First-principles data

NbAl intermetallic (P2_1/m) was studied in PBEsol, where its bulk modulus equals 152 GPa.

Within PBEsol, Ga3Al3N5As (P3m1) is found to have a bulk modulus of 146 GPa.

the tantalum niobium nitride TaNbN (P4/nmm) was studied in PET-OMAD-S (machine-learned potential), where its bulk modulus equals 231 GPa.

BaMgGa2Al intermetallic (I-4m2) was studied in HSE06, where its bulk modulus equals 48 GPa.

In4I2BrCl (Cm) was studied in PBEsol, where its bulk modulus equals 15 GPa.

BeZn3S2Se2 (Pm) was studied in PET-MAD-S 1.6 (machine-learned potential), where its bulk modulus equals 71 GPa.

Within PBEsol, the cesium sodium magnesium oxide CsNaMgO2 (C2/c) is found to have a bulk modulus of 52 GPa.

the titanium molybdenum nitride Ti3MoN4 (P-6m2) was studied in PBEsol, where its bulk modulus equals 306 GPa.

Within vdW-DF2, the potassium beryllium antimonide KBeSb (P-6m2) is found to have a bulk modulus of 30 GPa.

Within PBEsol, Ca4CuAu3Ga2 (Cm) is found to have a bulk modulus of 64 GPa.

Si5CGe4 (R3m) was studied in SevenNet-l3i5 (machine-learned potential), where its bulk modulus equals 82 GPa.

Within HSE06+D3(BJ), In2Si2TeS5 (Cm) is found to have a bulk modulus of 39 GPa.

Cr3Si-type Nb3Os was studied in PET-OMAD-S (machine-learned potential), where its bulk modulus equals 209 GPa.

AlPS2Te2 (P1) was studied in PET-OMAD-S (machine-learned potential), where its bulk modulus equals 19 GPa.

Within PBEsol, HgZnSeTe (P3m1) is found to have a bulk modulus of 49 GPa.

Within PET-MAD-S 1.6 (machine-learned potential), the ruthenium aluminum phosphide Ru2AlP (P4/mmm) is found to have a bulk modulus of 216 GPa.